Simulation summary

| Crystal | System | Theory | Remark | Result |
|---|---|---|---|---|
| 1,3-dimethylimidazol-2-ylidene adsorbed on Ru(0001), with a quarter layer of O in hcp hollows (2×2) | molecularly adsorbed at 0.99 per nm² | r2SCAN+rVV10 | not checked against measurements; a bond of the surface opens | adsorption energy (negative if bound) -2.82 eV |
| InCl₃ on the bare (010) surface of orthorhombic NiSi (Pnma, b the shortest lattice parameter) | molecularly adsorbed at 0.89 per nm² | r2SCAN+rVV10 | not checked against measurements; partly dissociated, with a bond stretched by over 18%; the thin slab distorts; counts from the monomer, though the vapour can be largely dimers; the surface is metastable, as it has a lower form; at best metastable, as a reacted form is lower in r2SCAN+rVV10 | adsorption energy (negative if bound) -3.61 eV |
| BH₂OC(CH₃)(CHC(CH₃)(O))/Ir(211) | - | RPBE//rev-vdW-DF2 | the same calculation in rev-vdW-DF2 missed its lab check; a bond is so stretched that an adsorbate may be little more than its pieces; some starts fell apart, so it may be short-lived | adsorption energy (negative if bound) -1.13 eV; formation energy (against BH3(g), H2O(g), CH4(g) and H2(g)) 3.51 eV |
| InMe3 adsorbed on Si0.5Ge0.5(100)-(2×1), with one H on each dimer atom | molecularly adsorbed at 0.82 per nm² | rev-vdW-DF2//r2SCAN+rVV10 | not checked against measurements; one random arrangement of the alloy; at best metastable, as a reacted form is lower in r2SCAN+rVV10 | adsorption energy (negative if bound) -0.48 eV |